Within r²SCAN, hexagonal Ag6InBi (P-6m2, #187) is found to have an absolute value of the nuclear quadrupole coupling constant of bismuth of 154 MHz and a maximum bismuth nuclear quadrupole resonance (NQR) frequency of 25.7 MHz.

Within r²SCAN, tetragonal Ca2Au3GaGe4 (P-4m2, #115) is found to have an absolute value of the nuclear quadrupole coupling constant of gallium of 23.0 MHz and a maximum gallium nuclear quadrupole resonance (NQR) frequency of 11.5 MHz.

C16H22Br2N2 (P-1) was studied in r2SCAN+rVV10, where its absolute value of the nuclear quadrupole coupling constant of bromine equals 22.0 MHz and its maximum bromine nuclear quadrupole resonance (NQR) frequency equals 11.5 MHz.

Within r²SCAN, Zr2VRu5B2 (P4/mbm) is found to have an absolute value of the nuclear quadrupole coupling constant of vanadium of 0.577 MHz, a maximum vanadium nuclear quadrupole resonance (NQR) frequency of 0.124 MHz and a Vzz(B) of -0.01 ×10²¹ V/m².

tetragonal MgZn2In (P4/mmm, #123) was studied in r²SCAN, where its absolute value of the nuclear quadrupole coupling constant of zinc equals 1.13 MHz, its maximum zinc nuclear quadrupole resonance (NQR) frequency equals 0.321 MHz, its Vzz(In) equals 3.46 ×10²¹ V/m², its EFG asymmetry (In) equals 0.00, its absolute value of the nuclear quadrupole coupling constant of indium equals 64.6 MHz and its maximum indium nuclear quadrupole resonance (NQR) frequency equals 10.8 MHz.

monoclinic ordered La3AsSe1.5S0.5 (C2/m, #12) was studied in r2SCAN+rVV10, where its absolute value of the nuclear quadrupole coupling constant of sulfur equals 1.12 MHz and its maximum sulfur nuclear quadrupole resonance (NQR) frequency equals 0.571 MHz.

monoclinic IrSbXeF12 (Cc, #9) was studied in r2SCAN+rVV10, where its absolute value of the nuclear quadrupole coupling constant of xenon equals 696 MHz and its maximum xenon nuclear quadrupole resonance (NQR) frequency equals 348 MHz.

tetragonal BaMg2In2 (I4/mmm, #139) was studied in r²SCAN, where its absolute value of the nuclear quadrupole coupling constant of magnesium equals 1.51 MHz, its maximum magnesium nuclear quadrupole resonance (NQR) frequency equals 0.452 MHz, its Vzz(In) equals 2.27 ×10²¹ V/m², its EFG asymmetry (In) equals 0.00, its absolute value of the nuclear quadrupole coupling constant of indium equals 42.5 MHz and its maximum indium nuclear quadrupole resonance (NQR) frequency equals 7.08 MHz.

Within r²SCAN, tetragonal SrPd4Ga2 (P4_2/mnm, #136) is found to have an absolute value of the nuclear quadrupole coupling constant of palladium of 78.5 MHz, a maximum palladium nuclear quadrupole resonance (NQR) frequency of 22.9 MHz, a Vzz(Ga) of 7.67 ×10²¹ V/m², an EFG asymmetry (Ga) of 0.10, an absolute value of the nuclear quadrupole coupling constant of gallium of 31.7 MHz and a maximum gallium nuclear quadrupole resonance (NQR) frequency of 15.9 MHz.

Within r²SCAN, AlBO3 (Pnma) is found to have an absolute value of the nuclear quadrupole coupling constant of boron of 3.05 MHz and a maximum boron nuclear quadrupole resonance (NQR) frequency of 1.53 MHz.

trigonal BiAlTeO6 (P-31c, #163) was studied in r²SCAN, where its absolute value of the nuclear quadrupole coupling constant of aluminum equals 1.73 MHz, its maximum aluminum nuclear quadrupole resonance (NQR) frequency equals 0.520 MHz, its Vzz(Te) equals 3.15 ×10²¹ V/m², its EFG asymmetry (Te) equals 0.00, its Vzz(O) equals 10.1 ×10²¹ V/m² and its EFG asymmetry (O) equals 0.69.

Within r²SCAN, orthorhombic BaIr2B2 (Fddd, #70) is found to have an absolute value of the nuclear quadrupole coupling constant of boron of 1.12 MHz and a maximum boron nuclear quadrupole resonance (NQR) frequency of 0.625 MHz.

monoclinic Sn4AsTe2S (P2/m, #10) was studied in r2SCAN+rVV10, where its absolute value of the nuclear quadrupole coupling constant of sulfur equals 2.58 MHz and its maximum sulfur nuclear quadrupole resonance (NQR) frequency equals 1.31 MHz.

Within r²SCAN, tetragonal La2ScPt4Zn3 (P-4m2, #115) is found to have an absolute value of the nuclear quadrupole coupling constant of scandium of 4.94 MHz and a maximum scandium nuclear quadrupole resonance (NQR) frequency of 1.06 MHz.

Within r2SCAN+rVV10, C12H10Cl2N2 (P21/c) is found to have an absolute value of the nuclear quadrupole coupling constant of chlorine of 67.9 MHz and a maximum chlorine nuclear quadrupole resonance (NQR) frequency of 34.0 MHz.

Within r²SCAN, cubic BaLaMgSbO6 (F-43m, #216) is found to have an absolute value of the nuclear quadrupole coupling constant of oxygen of 3.76 MHz and a maximum oxygen nuclear quadrupole resonance (NQR) frequency of 1.01 MHz.